DFT results

A C-on-Si antisite defect neighboring a Si vacancy (CSi–VSi) in 4H-silicon carbide (4H polytype, charge -3, spin 1/2, on the hexagonal site of Si and the quasi-cubic site of Si, about Cs symmetry, nucleus: C with 3 Si at 1.77 to 1.78 Å, 3.42 Å from the atom with the most spin, mean of 2 alike) was studied in HSE06, where its smallest-magnitude principal component of the carbon-13 HFC tensor equals 5.70 MHz, its A(¹³C) principal value (second largest in magnitude) equals 5.87 MHz, its principal ¹³C hyperfine coupling constant of largest magnitude equals 14.6 MHz and its core-polarization contribution to the ¹³C isotropic hyperfine coupling constant equals -2.94 MHz.
C replacing Si neighboring Ge replacing Si (CSi–GeSi) in α-quartz silicon dioxide (charge -1, spin 1/2, about C1 symmetry, nucleus: C with 4 O at 1.32 to 1.42 Å, part of the defect, 2.9 Å from the atom with the most spin) was studied in HSE06 (remark: this charge is never the stable one), where its smallest-magnitude principal component of the carbon-13 HFC tensor equals -4.73 MHz, its A(¹³C) principal value (second largest in magnitude) equals -8.01 MHz, its principal ¹³C hyperfine coupling constant of largest magnitude equals -10.1 MHz and its core-polarization contribution to the ¹³C isotropic hyperfine coupling constant equals -0.30 MHz.
Within HSE06, a C self-interstitial neighboring a H interstitial (C_i–H_i) in C (carbon) (Fd-3m) (charge 0, spin 1/2, about Cs symmetry, nucleus: C with 4 C at 1.41 to 1.58 Å, 1.41 Å from the atom with the most spin) is found to have a smallest-magnitude principal component of the carbon-13 HFC tensor of -24.1 MHz, an A(¹³C) principal value (second largest in magnitude) of -25.3 MHz, a principal ¹³C hyperfine coupling constant of largest magnitude of -29.0 MHz and a core-polarization contribution to the ¹³C isotropic hyperfine coupling constant of 3.47 MHz.
Within HSE06, C replacing O neighboring a H interstitial (C_O–H_i) in monoclinic zirconium dioxide (P2_1/c) (charge 0, spin 1/2, on the O site with 3 Zr at a mean 2.09 Å, about C1 symmetry, nucleus: C with 1 H at 1.10 Å and 3 Zr at 2.20 to 2.33 Å, part of the defect and with the most spin) (remark: this charge is never the stable one) is found to have a smallest-magnitude principal component of the carbon-13 HFC tensor of -11.0 MHz, an A(¹³C) principal value (second largest in magnitude) of -14.4 MHz, a principal ¹³C hyperfine coupling constant of largest magnitude of 176 MHz and a core-polarization contribution to the ¹³C isotropic hyperfine coupling constant of -72.3 MHz.
B on Si's site next to C on Si's site in β-Si3N4 (P63/m) (charge 0, spin 1/2, about C1 symmetry, nucleus: C with 3 N at 1.34 to 1.44 Å, part of the defect, 2.57 Å from the atom with the most spin) was studied in HSE06, where its smallest-magnitude principal component of the carbon-13 HFC tensor equals -0.47 MHz, its A(¹³C) principal value (second largest in magnitude) equals -0.79 MHz, its principal ¹³C hyperfine coupling constant of largest magnitude equals 1.96 MHz and its core-polarization contribution to the ¹³C isotropic hyperfine coupling constant equals -0.16 MHz.
Within HSE06, C on Al's site in wurtzite AlN (P63mc) (charge 0, spin 1/2, about Cs symmetry, nucleus: C with 3 N at 1.48 to 1.49 Å, part of the defect and with the most spin) is found to have a smallest-magnitude principal component of the carbon-13 HFC tensor of 46.9 MHz, an A(¹³C) principal value (second largest in magnitude) of 47.0 MHz, a principal ¹³C hyperfine coupling constant of largest magnitude of 273 MHz and a core-polarization contribution to the ¹³C isotropic hyperfine coupling constant of -92.1 MHz.